Calculations on thermally activated (plasma-free) ALD of Ti5Si3 on Ti5Si3(0001) exposing both Si and Ti, half-cycles in the order TiI4, SiH3Cl (doses: 10 Pa for 2 s then 100 Pa for 10 s, with 5 s purges) with a mean-field microkinetic model on RPBE//rev-vdW-DF2 (worse than guessing on published processes) (remark: this model missed its lab check; some by-products' volatility is assumed; self-limited growth, off the film's composition) yield a net Si growth per cycle at 200 °C of 1.8 atoms/nm² and a net Ti growth per cycle at 200 °C of 1.2 atoms/nm².

Calculations on thermal ALD of TiSi2 on Si/Ti-terminated C54-TiSi2(131) (axes a < b < c) from Ti(N(CH3)2)3Cp, then SiH2I2 (doses: 10 Pa for 2 s then 100 Pa for 10 s, with 5 s purges) with a mean-field microkinetic model on rev-vdW-DF2 (worse than guessing on published processes) (remark: this model missed its lab check; the precursor already loosens a ligand as it lands; the model has no sink for the precursor's carbon, so any that stays limits growth; saturation is unsure, as dense layers rebuild the surface; no growth of TiSi2, with solid SiC favoured; that may be false, as this functional puts deposition too far uphill) yield a net Si growth per cycle at 100 °C of 0.00 atoms/nm², a net Ti growth per cycle at 100 °C of 0.00 atoms/nm², a net Si growth per cycle at 200 °C of 0.00 atoms/nm², a net Ti growth per cycle at 200 °C of 0.00 atoms/nm², a net Si growth per cycle at 300 °C of 0.00 atoms/nm² and a net Ti growth per cycle at 300 °C of 0.00 atoms/nm².